Relaxed structures from a DFT study of P on Si's site in Si2N2O (Cmc21)

They can include metastable forms, forms that only their symmetry keeps from distorting, and reference structures, such as a clean host or a free molecule. Many lattices were held, and may come from another functional. Learned potentials proposed many of the starting structures, and made any amorphous part.

A supercell with the defect (32 N, 16 O, 1 P and 31 Si atoms, charge -1), relaxed in r2SCAN:
80
Lattice="8.8847 5.501 0 4.4423 -8.2515 4.8559 4.4423 2.7505 -9.7118" pbc="T T T"
Si 7.317 -0.851 -7.294
Si 6.008 1.92 -7.287
Si 11.723 1.965 -7.291
Si 10.449 4.694 -7.26
O 4.428 1.599 -7.011
O 8.898 4.332 -7.022
N 10.704 0.773 -6.572
N 6.939 0.659 -6.538
N 6.421 3.391 -6.494
N 15.26 3.419 -6.541
N 11.4 3.47 -6.517
N 10.819 6.209 -6.494
P 12.328 -0.948 -5.279
Si 6.012 -1.925 -4.865
Si 7.289 0.824 -4.863
Si 16.159 0.815 -4.863
Si 10.429 0.902 -4.864
Si 6.017 3.566 -4.857
Si 11.757 3.629 -4.848
Si 10.465 6.373 -4.81
O 8.832 -4.416 -4.641
O 8.858 1.152 -4.565
O 13.333 3.936 -4.607
O 13.326 -1.935 -4.499
N 10.992 -0.595 -4.181
N 11.304 -3.508 -4.057
N 6.37 -3.43 -4.104
N 6.942 -0.688 -4.116
N 15.767 -0.675 -4.073
N 6.355 2.05 -4.088
N 11.362 2.13 -4.108
N 10.839 4.859 -4.079
Si 11.75 -3.604 -2.505
Si 10.566 -0.878 -2.527
Si 7.374 -0.826 -2.458
Si 6.028 -3.559 -2.424
Si 16.187 -0.813 -2.405
Si 6.013 1.907 -2.412
Si 11.75 1.943 -2.441
Si 10.457 4.721 -2.405
O 8.959 -1.147 -2.32
O 13.333 1.645 -2.194
O 8.882 4.366 -2.174
O 4.45 1.594 -2.127
N 11.426 -2.089 -1.68
N 6.432 -2.049 -1.683
N 1.92 0.724 -1.651
N 6.985 0.68 -1.682
N 10.875 0.652 -1.712
N 6.394 3.422 -1.655
N 11.366 3.441 -1.676
N 6.936 -4.803 -1.65
Si 7.312 -4.65 0.032
Si 2.85 -1.929 -0.001
Si 6.004 -1.889 -0.023
Si 11.768 -1.947 -0.016
Si 7.359 0.827 -0.006
Si 10.503 0.793 -0.04
Si 6.06 3.527 0.027
Si 1.562 0.845 0.053
O 4.429 -1.564 0.206
O 8.934 1.138 0.209
O 8.888 -4.318 0.254
O 13.327 -1.58 0.285
N 6.355 -3.396 0.734
N 1.865 -0.757 0.741
N 6.939 -0.663 0.742
N 10.829 -0.71 0.74
N 11.432 2.028 0.733
N 6.934 -6.134 0.83
N 11.393 -3.451 0.759
N 6.484 2.064 0.794
Si 11.75 -3.579 2.43
Si 5.992 -3.536 2.409
Si 10.432 -0.837 2.407
Si 7.321 -6.255 2.544
O 8.851 -1.121 2.631
O 4.447 -3.952 2.684
N 7.071 -4.652 3.173
N 11.329 -2.084 3.18

A supercell with the defect (32 N, 16 O, 1 P and 31 Si atoms, charge -1), relaxed in HSE06:
80
Lattice="8.8847 5.501 0 4.4423 -8.2515 4.8559 4.4423 2.7505 -9.7118" pbc="T T T"
Si 6.007 3.595 -9.655
Si 7.315 -0.849 -7.293
Si 6.013 1.923 -7.285
Si 11.722 1.967 -7.289
Si 10.449 4.696 -7.259
O 4.429 1.617 -7.025
O 8.896 4.351 -7.034
N 10.716 0.769 -6.568
N 6.929 0.656 -6.533
N 6.434 3.388 -6.487
N 15.271 3.416 -6.535
N 11.388 3.467 -6.512
N 10.831 6.205 -6.488
P 12.321 -0.952 -5.285
Si 6.016 -1.926 -4.863
Si 7.29 0.823 -4.861
Si 16.158 0.812 -4.861
Si 10.434 0.899 -4.862
Si 6.02 3.563 -4.854
Si 11.756 3.627 -4.847
Si 10.467 6.371 -4.808
O 8.832 -4.44 -4.653
O 8.862 1.134 -4.576
O 13.335 3.917 -4.618
O 13.324 -1.939 -4.518
N 11.004 -0.592 -4.177
N 6.384 -3.426 -4.098
N 6.932 -0.684 -4.111
N 15.754 -0.672 -4.068
N 6.371 2.054 -4.082
N 11.354 2.133 -4.103
N 10.852 4.862 -4.073
N 11.282 -3.498 -4.047
Si 11.744 -3.6 -2.501
Si 10.568 -0.876 -2.527
Si 7.373 -0.823 -2.456
Si 6.032 -3.557 -2.422
Si 16.186 -0.812 -2.404
Si 6.017 1.91 -2.411
Si 11.75 1.944 -2.439
Si 10.461 4.722 -2.402
O 8.959 -1.128 -2.331
O 13.334 1.662 -2.203
O 8.883 4.383 -2.186
O 4.451 1.612 -2.142
N 6.445 -2.052 -1.678
N 11.413 -2.09 -1.673
N 10.886 0.649 -1.708
N 6.973 0.676 -1.677
N 6.406 3.419 -1.65
N 11.356 3.438 -1.671
N 6.926 -4.807 -1.645
N 1.934 0.721 -1.645
Si 7.311 -4.653 0.033
Si 2.85 -1.931 0.001
Si 6.009 -1.891 -0.021
Si 11.765 -1.948 -0.013
Si 7.355 0.826 -0.004
Si 10.504 0.792 -0.039
Si 6.058 3.528 0.028
O 8.889 -4.34 0.245
O 4.432 -1.585 0.197
O 8.932 1.121 0.199
O 13.328 -1.599 0.276
N 6.37 -3.392 0.738
N 1.883 -0.75 0.748
N 6.928 -0.658 0.748
N 10.84 -0.704 0.746
N 11.418 2.033 0.737
N 6.921 -6.131 0.835
N 11.381 -3.446 0.765
N 6.49 2.069 0.799
Si 11.749 -3.576 2.432
Si 5.995 -3.534 2.409
Si 10.434 -0.835 2.41
Si 7.32 -6.254 2.543
O 8.852 -1.106 2.624
O 4.447 -3.934 2.669
N 7.063 -4.655 3.178
N 11.318 -2.087 3.185

A supercell with the defect (32 N, 16 O, 1 P and 31 Si atoms, charge -1), relaxed in PBEsol:
80
Lattice="8.8847 5.501 0 4.4423 -8.2515 4.8559 4.4423 2.7505 -9.7118" pbc="T T T"
Si 6.001 3.604 -9.66
Si 7.323 -0.855 -7.298
Si 6.002 1.916 -7.293
Si 11.729 1.958 -7.294
Si 10.442 4.688 -7.263
O 4.427 1.56 -6.994
O 8.895 4.292 -7.005
N 10.694 0.77 -6.58
N 15.242 3.424 -6.55
N 6.956 0.664 -6.549
N 6.402 3.398 -6.508
N 11.416 3.472 -6.526
N 10.799 6.211 -6.5
P 12.326 -0.929 -5.288
Si 6.006 -1.916 -4.868
Si 7.294 0.833 -4.868
Si 16.162 0.822 -4.864
Si 10.427 0.905 -4.866
Si 6.01 3.573 -4.862
Si 11.761 3.635 -4.851
Si 10.459 6.379 -4.81
O 8.831 -4.378 -4.609
O 13.333 3.978 -4.587
O 13.312 -1.921 -4.473
O 8.86 1.187 -4.546
N 10.981 -0.602 -4.191
N 11.327 -3.49 -4.083
N 6.348 -3.431 -4.113
N 6.96 -0.688 -4.128
N 15.777 -0.676 -4.081
N 6.336 2.049 -4.099
N 11.384 2.126 -4.118
N 10.816 4.853 -4.088
Si 11.754 -3.607 -2.516
Si 10.565 -0.887 -2.534
Si 7.379 -0.83 -2.463
Si 6.025 -3.565 -2.426
Si 16.19 -0.82 -2.408
Si 6.004 1.901 -2.416
Si 11.755 1.936 -2.443
Si 10.448 4.713 -2.407
O 8.961 -1.184 -2.306
O 13.334 1.609 -2.169
O 8.878 4.324 -2.151
O 4.446 1.554 -2.107
N 6.954 -4.802 -1.657
N 11.446 -2.089 -1.688
N 6.417 -2.045 -1.693
N 1.895 0.727 -1.66
N 7.001 0.684 -1.692
N 10.858 0.65 -1.723
N 6.367 3.427 -1.665
N 11.382 3.443 -1.686
Si 7.315 -4.646 0.031
Si 2.854 -1.922 -0.004
Si 5.999 -1.883 -0.026
Si 11.773 -1.942 -0.018
Si 7.364 0.834 -0.01
Si 10.5 0.798 -0.044
Si 6.045 3.534 0.024
O 4.428 -1.525 0.225
O 8.937 1.176 0.229
O 8.887 -4.28 0.273
O 13.325 -1.544 0.31
N 6.335 -3.4 0.724
N 1.845 -0.757 0.73
N 6.958 -0.667 0.734
N 10.811 -0.713 0.731
N 11.451 2.026 0.723
N 6.95 -6.138 0.826
N 11.409 -3.454 0.751
N 6.467 2.063 0.787
Si 11.752 -3.586 2.429
Si 5.988 -3.546 2.406
Si 10.429 -0.841 2.404
Si 7.322 -6.261 2.546
O 4.447 -3.986 2.704
O 8.852 -1.16 2.655
N 7.086 -4.652 3.165
N 11.347 -2.08 3.172

A supercell with the defect (32 N, 16 O, 1 P and 31 Si atoms, charge -1), relaxed in RPBE:
80
Lattice="8.8847 5.501 0 4.4423 -8.2515 4.8559 4.4423 2.7505 -9.7118" pbc="T T T"
Si 5.998 3.607 -9.662
Si 7.33 -0.865 -7.299
Si 5.991 1.901 -7.295
Si 11.733 1.95 -7.298
Si 10.436 4.678 -7.263
O 4.426 1.505 -6.965
O 8.899 4.242 -6.977
N 6.981 0.667 -6.559
N 10.662 0.779 -6.592
N 15.219 3.427 -6.56
N 6.372 3.399 -6.52
N 11.445 3.477 -6.537
N 10.773 6.217 -6.512
P 12.318 -0.907 -5.284
Si 6 -1.909 -4.871
Si 7.296 0.843 -4.87
Si 16.177 0.834 -4.865
Si 10.415 0.916 -4.869
Si 5.999 3.58 -4.865
Si 11.767 3.644 -4.854
Si 10.451 6.387 -4.815
O 8.836 -4.3 -4.585
O 13.334 4.027 -4.571
O 8.853 1.245 -4.531
O 13.325 -1.855 -4.433
N 10.941 -0.608 -4.199
N 11.388 -3.526 -4.103
N 6.985 -0.694 -4.138
N 15.822 -0.681 -4.093
N 6.303 2.042 -4.107
N 11.405 2.122 -4.127
N 15.204 2.063 -4.123
N 10.791 4.849 -4.099
Si 11.765 -3.625 -2.521
Si 10.554 -0.894 -2.532
Si 7.379 -0.84 -2.463
Si 6.016 -3.575 -2.429
Si 16.199 -0.829 -2.407
Si 5.993 1.891 -2.416
Si 11.759 1.926 -2.445
Si 10.441 4.702 -2.411
O 8.954 -1.236 -2.282
O 13.331 1.552 -2.156
O 4.441 1.506 -2.089
O 8.878 4.269 -2.138
N 6.978 -4.797 -1.667
N 11.466 -2.091 -1.703
N 6.383 -2.04 -1.702
N 1.864 0.729 -1.672
N 7.021 0.689 -1.702
N 10.83 0.655 -1.73
N 6.34 3.43 -1.673
N 11.407 3.447 -1.695
Si 7.317 -4.636 0.029
Si 2.854 -1.915 -0.004
Si 5.985 -1.874 -0.027
Si 11.776 -1.938 -0.025
Si 7.37 0.84 -0.012
Si 10.493 0.806 -0.044
Si 6.05 3.542 0.026
O 4.421 -1.472 0.245
O 8.936 1.225 0.245
O 8.884 -4.228 0.287
O 13.321 -1.498 0.318
N 11.432 -3.461 0.74
N 6.304 -3.405 0.715
N 1.801 -0.774 0.717
N 6.98 -0.674 0.723
N 10.786 -0.72 0.718
N 11.478 2.019 0.714
N 6.971 -6.142 0.816
N 6.444 2.055 0.778
Si 5.98 -3.555 2.406
Si 11.757 -3.597 2.425
Si 10.426 -0.851 2.4
Si 7.322 -6.272 2.545
O 4.448 -4.035 2.723
O 8.853 -1.204 2.66
N 7.1 -4.652 3.156
N 11.376 -2.077 3.163
